DFT results

At the rev-vdW-DF2//r2SCAN+rVV10 level, MoO2Cl2 adsorbed on a full inhibitor layer of phenol (bound by phenol + OH* → C6H5O* + H2O; 3.6 per nm²), less one molecule per cell, on amorphous Al2O3 with 7.2 OH per 100 Å² of surface (1.11 nm² cell) (remark: not checked against measurements; one patch of a glass that a learned potential made; the slab has a lower form) shows a molecular ΔE_ads (negative for binding) of -1.03 eV.

At the ωB97M-V//r2SCAN+rVV10 level, bis(ethylcyclopentadienyl)ruthenium adsorbed on a full inhibitor layer of 1,3-dimethylimidazol-2-ylidene (bound by IMe + H* → C5H9N2*; 0.7 per nm²) on amorphous SiO2 with 4.1 OH per nm² (1.45 nm² cell) (remark: not checked against measurements; one patch of a glass that a learned potential made; the slab has a lower form) shows a molecular ΔE_ads (negative for binding) of -1.04 eV.

According to rev-vdW-DF2//r2SCAN+rVV10, tetrakis(ethylmethylamido)hafnium adsorbed on a full inhibitor layer of butanal (bound by butanal → C4H7O* + ½ H2; 4.0 per nm²) on clean W(110) (1.48 nm² cell) (remark: not checked against measurements) has a molecular ΔE_ads (negative for binding) of -0.58 eV.

At the rev-vdW-DF2//r2SCAN+rVV10 level, bis(ethylbenzene)molybdenum adsorbed on a full inhibitor layer of acetylacetone (enol) (bound by Hacac → C5H7O2* + ½ H2; 3.3 per nm²), less one molecule per cell, on clean Mo(110) (1.54 nm² cell) (remark: not checked against measurements) shows a molecular ΔE_ads (negative for binding) of -0.79 eV.

At the r2SCAN+rVV10 level, Mo(C6H6)2 adsorbed on a full inhibitor layer of aniline (bound by aniline → C6H6N* + ½ H2; 4.5 per nm²), less one molecule per cell, on bare TiN(100) surface (1.78 nm² cell) (remark: not checked against measurements; a structure isn't fully relaxed) shows a molecular ΔE_ads (negative for binding) of -0.85 eV.

At the r2SCAN+rVV10 level, bis(ethylcyclopentadienyl)ruthenium adsorbed on a full inhibitor layer of ethanol (bound by EtOH → C2H5O* + ½ H2; 5.7 per nm²) on clean Ru(0001) (1.57 nm² cell) (remark: not checked against measurements) shows a molecular ΔE_ads (negative for binding) of -0.65 eV.

According to rev-vdW-DF2//r2SCAN+rVV10, tetrakis(dimethylamido)hafnium adsorbed on a full inhibitor layer of 1,2,4-triazole (bound by triazole + NH2* → C2H2N3* + NH3; 3.4 per nm²), less one molecule per cell, on amorphous Si3N4 with 4.3 NH2 and 4.3 NH per nm² (1.16 nm² cell) (remark: not checked against measurements; one patch of a glass that a learned potential made; the slab has a lower form) has a molecular ΔE_ads (negative for binding) of -1.06 eV.

According to rev-vdW-DF2//r2SCAN+rVV10, tetrakis(dimethylamido)hafnium adsorbed on a full inhibitor layer of hexamethyldisilazane (bound by SiMe3(NHSiMe3) + H* → SiC3H9* + SiC3H11N; 2.5 per nm²) on amorphous HfO2 with 6.7 OH per 100 Å² of surface (1.19 nm² cell) (remark: not checked against measurements; one patch of a glass that a learned potential made) has a molecular ΔE_ads (negative for binding) of -0.69 eV.